Calculated properties

At the r2SCAN+rVV10 level, the reaction Sr-O + H2O → Sr-OH + H-O of one molecule with one Sr-O bond in amorphous phase of SrTiO3 (at one 2.76 Å bond picked for a low transition state, with the attacked Sr bonded to 7 O, and the leaving O to 2 Ti and 2 Sr at angles of 93°, 95° and 135° to the bond, with the molecule beside it, before it reacts) (remark: a learned potential made the glass; other bonds change too) shows a Sr···O separation of the attacked centre and the leaving atom of 2.74 Å, an interatomic distance from the attacked Sr center to the O of the reacting molecule of 2.94 Å, a separation of the migrating hydrogen from the molecule-derived oxygen of 0.99 Å and a distance between the leaving O and the transferred H of 1.89 Å.